formula & case & method & remark & isotropic hyperfine parameter a(⁶⁹Ga) [MHz] & axial hyperfine coupling constant b of ⁶⁹Ga (with A∥ = a + 2b) [MHz] \\
\hline
alpha-GaN & F_i-Mn_Ga pair, charge 0, spin 3/2, about Cs symmetry, nucleus: Ga with 4 N at 1.94 to 1.98 Å, 3.22 Å from the atom with the most spin, mean of 2 alike & PBEsol on HSE06 geometries & the isotropic part lacks core polarization & 21.4 & 1.48 \\